Computed values

compound & system & method & remark & indium-115 quadrupolar coupling C_Q [MHz] \\
\hline
amorphous InGaZnO4 & In atom (bonded to 6 O at 2.05 to 2.34 Å), defect-free, quenched sample 5 & LAK on r2SCAN geometries & such values missed their lab check, which had only other elements; a learned potential made the glass; the sign means little, as η is near 1 & -266 \\